{"compound": "MnGa2Se2S2", "space_group": "P1", "system": "at 600 K", "method": "r²SCAN", "a-axis κph within one 100 nm crystallite [W m-1 K-1]": 1.9, "κL along b in a single 100 nm grain [W m-1 K-1]": 2.0, "intragrain lattice thermal conductivity along c for a grain size of 100 nm [W m-1 K-1]": 2.8}
{"compound": "tetragonal NiBiSbO₆", "space_group": "#102", "method": "r²SCAN+U", "mean force-constant self-term for Bi [N/m]": 449, "mean force-constant self-term for Ni [N/m]": 193, "mean force-constant self-term for Sb [N/m]": 518, "mean force-constant self-term for O [N/m]": 218}